VASP (PBEsol with hybrid band edges) predicts that WSe2, doped with 10^19 cm⁻³ Nb, grown at 1100 °C with anion share 0.75 has a base-10 logarithm of the hole concentration per cm³ of 18.17, a log10 of the solubility limit in cm⁻³ of 20.85 and a supersaturation Δμ of -1.07 eV.
HSE (25% exact exchange in Si, 33% in Ge) defect energies with mass action predicts that Ga-doped Ge (10^20.02 cm⁻³) grown at 850 °C has a base-10 logarithm of the hole concentration per cm³ of 20.02, a log10 of the solubility limit in cm⁻³ of 20.68 and a supersaturation Δμ of -0.458 eV.
VASP (PBEsol) predicts that Be-doped Cu2O (10^17.6 cm⁻³) grown at 1100 °C with an anion share of 1 has a base-10 logarithm of the hole concentration per cm³ of 20.81 and a supersaturation Δμ of 1.10 eV.
Our DFT code (r²SCAN) gives Ta-doped WS2 (10^18.35 cm⁻³) grown at 900 °C with an anion share of 0.1 a base-10 logarithm of the hole concentration per cm³ of 17.82, an acceptor binding energy of 0.110 eV and a supersaturation Δμ of -1.15 eV.
Our DFT code (r²SCAN) gives 10^17.7 cm⁻³ Al-doped 4H-SiC from growth at 1400 °C and anion share 0.5 a base-10 logarithm of the hole concentration per cm³ of 17.24 and a supersaturation Δμ of -1.19 eV.
Our DFT code (r²SCAN) predicts that GaSb, doped with 10^20.37 cm⁻³ Zn, grown at 700 °C with anion share 0.6 and 10^−1 bar of hydrogen, annealed at 400 °C has a base-10 logarithm of the hole concentration per cm³ of 20.37, an acceptor binding energy of 0.0106 eV and a supersaturation Δμ of -0.333 eV.
VASP (PBEsol with hybrid band edges) gives ZnTe:P,Cl ([P] = 10^17.5 cm⁻³, [Cl] = 10^17 cm⁻³) grown at 450 °C with anion share 0.3 a base-10 logarithm of the hole concentration per cm³ of 17.25, a log10 of the compensating charge density in e/cm³ of 16.99 and a supersaturation Δμ of -0.0147 eV.
Our DFT code (r²SCAN) gives CdTe grown at 420 °C with anion share 0.2, incorporating 20% ZnTe and 10^17.4 arsenic atoms per cm³ a base-10 logarithm of the hole concentration per cm³ of 17.33 and a supersaturation Δμ of -0.440 eV.
VASP (PBEsol with hybrid band edges) predicts that Zn-doped GaAs (10^18.2 cm⁻³) grown at 400 °C with an anion share of 0.6 has a base-10 logarithm of the hole concentration per cm³ of 18.16, an acceptor binding energy of 0.0223 eV, a log10 of the compensating charge density in e/cm³ of 12.57 and a supersaturation Δμ of -0.215 eV.
VASP (PBEsol) gives GaSe, doped with 10^18 cm⁻³ N, grown at 900 °C with anion share 0.75 a base-10 logarithm of the hole concentration per cm³ of 16.85, an acceptor binding energy of 0.152 eV, a log10 of the compensating charge density in e/cm³ of 17.49 and a supersaturation Δμ of 0.745 eV.
VASP (PBEsol with hybrid band edges) gives GaAs:Be,O ([Be] = 10^18.2 cm⁻³, [O] = 10^17.5 cm⁻³) grown at 600 °C with anion share 0.5 a base-10 logarithm of the hole concentration per cm³ of 18.13, an acceptor binding energy of 0.0202 eV, a log10 of the compensating charge density in e/cm³ of 17.36 and a supersaturation Δμ of 1.58 eV.
VASP (PBEsol with hybrid band edges) predicts that Na-doped SnSe (10^19.9 cm⁻³) grown at 660 °C with an anion share of 1 has a base-10 logarithm of the hole concentration per cm³ of 19.94, an acceptor binding energy of 0.00163 eV, a log10 of the compensating charge density in e/cm³ of 16.12, a log10 of the solubility limit in cm⁻³ of 20.37 and a supersaturation Δμ of -0.205 eV.
Our DFT code (r²SCAN) predicts that (Zn, Ag)-codoped CuInS2 (10^16 and 10^20.4 cm⁻³, respectively) annealed at 400 °C following growth at 950 °C with anion share 1, copper share 1 and a hydrogen partial pressure of 10^−2 bar (remark: hydrogen from H2 or its compound with the anion, whichever gives it the lower chemical potential) has a base-10 logarithm of the hole concentration per cm³ of 21.03, an acceptor binding energy of 0.0495 eV, a log10 of the compensating charge density in e/cm³ of 17.93 and a supersaturation Δμ of -0.256 eV.
VASP (PBEsol) predicts that diamond (C), doped with 10^20.27 cm⁻³ B, grown at 1700 °C has a base-10 logarithm of the hole concentration per cm³ of 20.27, a log10 of the solubility limit in cm⁻³ of 20.32 and a supersaturation Δμ of -0.0439 eV.
VASP (PBEsol) predicts that P-doped ZnTe (10^20.3 cm⁻³) grown at 1000 °C with an anion share of 0.5 has a base-10 logarithm of the hole concentration per cm³ of 20.30, a log10 of the compensating charge density in e/cm³ of 15.47 and a supersaturation Δμ of 0.0909 eV.
VASP (PBEsol) predicts that CdTe grown at 420 °C with anion share 0.2, incorporating 25% ZnTe and 10^17.4 arsenic atoms per cm³ has a base-10 logarithm of the hole concentration per cm³ of 17.33 and a supersaturation Δμ of -0.355 eV.
HSE (33% exact exchange) defect energies in mass action predicts that SnSe grown at 300 °C with anion share 1, incorporating 30% SnS and 10^18.57 sodium atoms per cm³ has a base-10 logarithm of the hole concentration per cm³ of 18.58, a log10 of the compensating charge density in e/cm³ of 12.41, a log10 of the solubility limit in cm⁻³ of 18.84 and a supersaturation Δμ of -0.0610 eV.
Our DFT code (r²SCAN) gives zinc-doped InAs containing 47 mol% GaAs, with a dopant concentration of 10^16.1 cm⁻³, after growth in 10^−1 bar of hydrogen at 900 °C and anion share 0.2 followed by annealing at 400 °C a base-10 logarithm of the hole concentration per cm³ of 16.29, an acceptor binding energy of 0.0188 eV, a log10 of the solubility limit in cm⁻³ of 20.29 and a supersaturation Δμ of -1.33 eV.
VASP (PBEsol) gives P/Be-codoped ZnTe (1% ZnSe, N_P = 10^19.85 cm⁻³, N_Be = 10^20.5 cm⁻³, T_growth = 1000 °C, anion share = 0.22) a base-10 logarithm of the hole concentration per cm³ of 19.85, an acceptor binding energy of 0.0453 eV, a log10 of the solubility limit in cm⁻³ of 20.29 and a supersaturation Δμ of -0.169 eV.
VASP (PBEsol with hybrid band edges) gives GaP, doped with 10^17 cm⁻³ Be, grown at 900 °C with anion share 0 and 10^0 bar of hydrogen a base-10 logarithm of the hole concentration per cm³ of 16.98, an acceptor binding energy of 0.0392 eV, a log10 of the compensating charge density in e/cm³ of 13.72 and a supersaturation Δμ of -0.919 eV.
VASP (PBEsol with hybrid band edges) predicts that a sample of BP with 10^19.65 Be and 10^15.4 N dopant atoms per cubic centimeter that was grown at 1100 °C (anion share 0.5, hydrogen pressure 10^−1 bar) before annealing at 700 °C has a base-10 logarithm of the hole concentration per cm³ of 19.64, an acceptor binding energy of 0.0792 eV, a log10 of the compensating charge density in e/cm³ of 17.46, a log10 of the solubility limit in cm⁻³ of 17.39 and a supersaturation Δμ of 0.494 eV.
VASP (PBEsol with hybrid band edges) gives B-doped Si (10^15 cm⁻³) grown at 850 °C a base-10 logarithm of the hole concentration per cm³ of 15.00 and a supersaturation Δμ of -1.10 eV.
VASP (PBEsol) gives a crystal of GaSb with silicon doping of 10^17.6 per cm³, thermally annealed at 450 °C following 625 °C growth at anion share 0.5 under hydrogen at 10^−2 bar a base-10 logarithm of the hole concentration per cm³ of 19.43, an acceptor binding energy of 0.0101 eV, a log10 of the compensating charge density in e/cm³ of 14.35 and a supersaturation Δμ of -0.631 eV.
HSE (33% exact exchange) defect energies in mass action gives Tl-doped SnSe (10^17 cm⁻³) grown at 360 °C with an anion share of 1 a base-10 logarithm of the hole concentration per cm³ of 18.31 and a log10 of the compensating charge density in e/cm³ of 12.05.